First-principles data

W_Ga with an additional H near the a-SiO2/a-InGaZnO4 interface, model 2 (d_int = 1.8 Å (in a-InGaZnO4, from interface #1)) was studied in r2SCAN (remark: one site in one model; includes a wider rearrangement of the stack; an unsure charge correction; the passivant doesn't stay bonded at the defect; not checked against measurements), where its E_b (positive if bound) vs. interstitial H 5.0 Å into amorphous InGaZnO4, E_F at the valence band maximum of amorphous InGaZnO4 equals -0.17 eV, its binding energy (positive if bound) relative to interstitial H 5.0 Å into the amorphous InGaZnO4, Fermi level at mid-gap of amorphous InGaZnO4 equals -0.17 eV and its H dissociation energy to interstitial H 5.0 Å into a-InGaZnO4, E_F at the CBM of a-InGaZnO4 equals -0.17 eV.